Simulation summary

Crystal  Symmetry  System  Functional  Remark  Result
gold interstitial in amorphous ZrB2  -  largest-void insertion with ionic relaxation, mean of the per-site values  r²SCAN  a learned potential made the glass  QB(Au), relaxed site -1.05 e; volume enclosed by the zero-flux surfaces around Au at its equilibrium site 20.2 Å3; m_Au at the local minimum 0 μ_B; minimum interatomic distance to Au at its resting site 2.20 Å
an extra Au atom in amorphous HfSiO4  -  charge 0, mean over cells' lowest sites  r²SCAN  a learned potential made the glass  Bader partial charge of gold 0.01 e; net spin magnetization 1 μ_B
MoP  P-6m2  Au diffusion via vacancies, Mo-site substitutional–vacancy pair, vacancy also on the Mo site  r²SCAN  a structure wasn't relaxed in its final electronic state  Bader charge on Au at the saddle point -0.14 e; m_Au at the TS 0 μ_B; V_rel (saddle point) 11.6 Å3; d_min(Au-P) at the TS 2.36 Å; d_min(Au-Mo) at the TS 2.92 Å